DFT results

harmonic transition-state theory on rev-vdW-DF2 run on splitting of surface-bound SiH2Cl2 into adsorbed SiH2Cl and one chlorine adatom on the silicon-terminated (111) face of C54-structure TiSi2 precovered with 8.8 extra silicon atoms per square nanometer, slab cell with a surface area of 1.36 nm² (remark: this method missed its lab check on clean surfaces' barriers) finished: log10 of the forward rate constant in s⁻¹ (200 °C) = 3.6, log10 of the forward rate constant in s⁻¹ (300 °C) = 5.1, log10 of the forward rate constant in s⁻¹ (400 °C) = 6.1, log10 of the backward rate constant in s⁻¹ (300 °C, per site at unit coverages) = 1.6, log10 of the reaction probability per collision from the gas (300 °C) = -7.7
r2SCAN meta-GGA run on amorphous oxide with a metal composition of In:Ga:Zn = 5:1:6, O atom (bonded to 1 In and 3 Zn; 3.04 Å from the defect) at an O vacancy holding one H (charge +1; as H on metal; the missing O was bonded to 1 In, 1 Ga and 1 Zn; nearest metals Ga at 1.8 Å, Zn at 2.0 Å, In at 2.5 Å, Zn at 3.3 Å and In at 3.8 Å) (remark: such values missed their lab check; a learned potential made the glass) finished: quadrupole coupling C_Q of ¹⁷O = 1.39 MHz, field-gradient asymmetry η = 0.50